Hf2S [P63/mmc, No. 194], Mn_Hf defect, 1 of 16 replaced / AM05 (remark: doubtful: it includes the strain energy of another functional's geometry) / energy of substitution: 1.82 eV
W3Mo2S6Se4 [Cm, No. 8] / rVV10 (remark: doubtful) / electron band mass: 0.67 m0
Ga2AlPAs2(010) slab [Imm2, No. 44], thickness t = 5.9 Å / HSE06 / average nearest-neighbor distance: 2.395 Å / slab thickness d between the centres of the outermost atoms: 4.404 Å / shortest interatomic distance: 2.374 Å
Ca2YCu2 [P4/mbm, No. 127], Co_Cu defect, 1 of 12 replaced / HSE12s / near-Fermi-level density of states (DOS, window half-width ≈ 0.4 eV): 0.615 states/eV per atom
In4Ga3Sb7 [R3, No. 146] / HSE06 / calculated largest eigenvalue gap in the neighborhood of the Fermi level: 0.426 eV / calculated energy separation between the highest filled and lowest empty states: 0.426 eV
MgIrGe [P-62m, No. 189] / r2SCAN / lattice constant a: 6.584 Å / c-axis length: 3.809 Å
Mn4FePtNi4 [P4/m, No. 83] / PET-OMat-S (machine-learned potential) / ΔHf: -0.09 eV/atom
Co2PtCu5 [Cmmm, No. 65], neutral V_Cu defect (next to 4 Co, 6 Cu and 2 Pt), 32-atom supercell, referenced to the pure elements / PBEsol / energy of formation: 1.46 eV
MgMn2P2O8F2 [P1] / PBEsol / largest local spin magnetic moment μ_spin: 3.353 μB
WFe4Zn [F-43m, No. 216], neutral V_Fe defect, 24-atom supercell, referenced to the pure elements / HSE06 (remark: doubtful: it includes the strain energy of another functional's geometry) / energy of formation: 0.74 eV
Sc3Hf2ZrN6 [C2/m, No. 12] / LDA / near-Fermi-level density of states (DOS, window half-width ≈ 0.4 eV): 0.229 states/eV per atom
Zr5Ir3 [P63/mcm, No. 193], Ni_Ir defect, 1 of 12 replaced / HSE06 / near-Fermi-level density of states (DOS, window half-width ≈ 0.4 eV): 0.724 states/eV per atom